Ba7Be2O6Te3 (space group R-3m, no. 166), gap: HSE06, wavelength: 589, thickness: 500 by r2SCAN with spin-orbit coupling, by independent particles and with the shift to HSE06's gap, at long wavelengths -> n(0) (IPA, with SOC) 2.06, Δn(ω→0) (IPA+SOC) 0.030
Ac2CaHfS6 (space group P21/c, no. 14), gap: HSE06, wavelength: 589, thickness: 500 by r2SCAN with spin-orbit coupling, by independent particles and with the shift to HSE06's gap, at long wavelengths -> n(0) (IPA, with SOC) 2.43, Δn(ω→0) (IPA+SOC) 0.042